DFT (r2SCAN) gives LiCa2PuS4 in P2/m a magnetic moment per atom of 0.62 μ_B/atom. DFT (r2SCAN) predicts that MgFeAl9 in P63/mmc (remark: elastically unstable) has a crystallographic density D_x of 2.84 g/cm3.